compound & space group & system & method & remark & result \\
\hline
Ca2Ru3O8 & P1 & F substituting for O (site 7 of 8), 1 in 16 & SevenNet-0 (machine-learned potential) & - & substitution energy E_sub -1.05 eV \\
AlCuW & P3112 & - & r2SCAN meta-GGA & - & lattice parameter along the a axis 4.812 Å; lattice parameter c 6.376 Å; ρ 10.69 g/cm3; average nearest-neighbour interatomic distance 2.633 Å; minimum distance between any two atoms 2.619 Å \\
AgNi3Sn3(010) & Cm & 8.2-Å-thick slab & HSE06 hybrid DFT & doubtful: it includes the strain energy of another functional's geometry & E_surf 1.05 J/m^2 \\
BBrCl4Sc4 & C2/m & - & HSE06 hybrid DFT & doubtful: it includes the strain energy of another functional's geometry & E_form -1.74 eV per atom \\
Sc3AlN2 & P63/mmc & neutral Al vacancy, 48-atom cell & HISS & - & DOS within ~0.4 eV of E_F 0.266 states/eV per atom \\
As3Ga3Y10 & P-62m & neutral yttrium vacancy defect (VY) (3-fold site), 32 atoms/cell & GGA-PBEsol & - & DOS within ~0.4 eV of E_F 0.809 states/eV per atom \\
Ir2MgRhY3Zn2 & Amm2 & neutral rhodium antisite on the yttrium site (RhY) (site 1 of 2), 36 atoms/cell & r2SCAN meta-GGA & - & average displacement of first-nearest-neighbor atoms away from the defect site -0.130 Å; maximum displacement of a host atom from its unrelaxed position 0.246 Å \\
BeGeN2(110) & I-42d & 8.9-Å-thick slab & HSE12 & - & conduction band minimum below the vacuum level 3.17 eV \\